Computed values

PBE0-D3(BJ) run on gas-phase reaction La(NEt2)3 → La(NEt2)2 + NEt2 (remark: not checked against measurements) finished: bond dissociation enthalpy at 298 K = 321.1 kJ/mol, reaction entropy at 298 K and 1 bar = 200 J/(mol K)
PBE0-D3(BJ) run on gas-phase reaction Si(OMe)3(Me-amd) → Si(OMe)3 + Me-amd, Me-amd: N,N'-dimethylacetamidinato (remark: not checked against measurements) finished: bond dissociation enthalpy at 298 K = 408.6 kJ/mol, reaction entropy at 298 K and 1 bar = 209 J/(mol K)
r²SCAN-D4//PBE0-D3(BJ) run on gas-phase reaction TaCl4I → TaCl4 + I finished: bond dissociation enthalpy at 298 K = 212.3 kJ/mol
r²SCAN-D4//PBE0-D3(BJ) run on gas-phase reaction Hf(SiH3)(OMe)3 → Hf(OMe)3 + SiH3 (remark: not checked against measurements) finished: bond dissociation enthalpy at 298 K = 260.0 kJ/mol